Calculated properties

- TaWSi4, film, in (010) orientation,, ~8 Å thick ({001} of the parent tetragonal lattice): DFT (PBEsol) E_vac − E_F 4.30 eV
- Zr2CO [R-3m, No. 166]: SevenNet-0 (machine-learned potential) lowest optical-branch frequency at the BZ center (negative for an imaginary mode) 146.9 cm^-1
- ordered Mg0.3Cd0.5Zn0.2S0.6Se0.4 [P1, No. 1]: DFT (PBEsol) E_f -0.83 eV/atom
- MoWS2Te2 [P-6m2], neutral H interstitial, under -0.75% of biaxial strain in the (0001) plane (on the ordered crystal's own axes), 24-atom cell: PBE+D3(BJ) maximum host-atom displacement 0.035 Å
- rock-salt AgCl [Fm-3m], (001) surface, 16.9 Å film: DFT (PBE) electron affinity 4.52 eV [expt.: AgCl (Fm-3m): electron affinity = 3 eV]
- Si7C [P-43m, No. 215]: GFN1-xTB (tight binding) compression modulus 106 GPa
- CSi3 [R3m, No. 160], (11-20) face, 10.2 Å slab: DFT (PBEsol) mean nearest-neighbour distance 1.998 Å, separation of the film's two opposite outermost atomic planes 9.903 Å, min. internuclear distance 1.828 Å
- orthorhombic SrHfO3 [Pnma, No. 62]: DFT (r2SCAN) cell length a 5.798 Å, cell parameter along the b axis 8.164 Å, c-axis length 5.768 Å, ρ 7.641 g/cm^3, mean nearest-neighbour distance 2.171 Å, min. internuclear distance 2.082 Å [expt.: a = 4.069 Å (perovskite, pseudocubic one-formula cell, on the paper's own axes), density = 7.6 g/cm³ (orthorhombic perovskite)]